Calculated properties

SnBiSbTe4, sheet by WC => hole mass (harmonic mean over directions) 0.670 m_e
HfTiN (Cmmm), +2.4% uniaxial strain parallel to [010] by DFT-PBEsol => longest distance from Ti to its first shell of neighbours 2.087 Å, mean transverse strain -0.524 %
PtSnNb2Se8 (P3m1), using the PtSnV2Se8 cell parameters by DFT (LDA) => density of states within about 0.4 eV of the Fermi level 0.407 states/eV per atom
cubic FeF3 (Pm-3m), +1.6% (001) biaxial strain by HSEsol => net moment 1.25 μB per atom
VMo2NbO8 (Pmmm), under 6 GPa by DFT-PBEsol (remark: doubtful) => density of states within about 0.4 eV of the Fermi level 0.544 states/eV per atom
HgZn4S5 (R3m) by DFT-PBEsol => elastic Debye temperature 292.1 K
cubic VC by DFT-PBE => density 5.832 g/cm³, mean distance to the nearest neighbour 2.077 Å, lattice constant a 4.154 Å, mean distance from the V site to its 6 nearest neighbours 2.077 Å [expt.: density 5.77 g/cm³ (specific gravity), a = 4.17 Å (B1)]
Al3B5As8 (Cm), -2% (010) biaxial strain by DFT (LDA) => volume 16.5 Å³ per atom
HgZnSe2 (P3m1), under 1.5 GPa by DFT-PBE => lattice constant a 4.185 Å, lattice constant c 34.71 Å, density 6.687 g/cm³, mean distance to the nearest neighbour 2.541 Å, shortest distance from Hg to its first shell of neighbours 2.639 Å, longest distance from Hg to its first shell of neighbours 2.656 Å
NaBi2NbO6 (P4mm) by HSE06@PBE => calculated smallest direct gap 2.997 eV
YCo4Ge6 (I-42m) by DFT-PBE => net moment 0.00 μB per atom
Sn6Pb2SSe5Te2 (Pm) by PBE0@PBE => calculated smallest direct gap 1.895 eV